DFT results

Task: estimate the r²SCAN+D3(BJ)-ATM+SOC result for neutral V_Al in trigonal La3AgAl3Ge2 (P31m, trigonal) (27-atom cell).
Answer: density of states within about 0.4 eV of the Fermi level 0.446 states/eV per atom

Task: estimate the DFT (LDA) result for Zn substituting for Fe in L10 FePt (P4/mmm) (25% Zn).
Answer: density of states within about 0.4 eV of the Fermi level 0.972 states/eV per atom, spin polarisation near the Fermi level -52.78 %, net spin moment of the cell 10 μB and largest spin moment on one atom 2.947 μB

Task: estimate the DFT-r2SCAN result for the pyrite-type FeTe2(001) surface (12.4 Å film).
Answer: mean distance to the nearest neighbour 2.530 Å, distance between the film's outermost nuclei 11.01 Å and shortest distance between two atoms 2.465 Å

Q: What does HSE03 give for the (100) surface of CrP2 (C2/m) (7.1 Å film)?
A: The density of states within about 0.2 eV of the Fermi level is 0.253 states/eV per atom.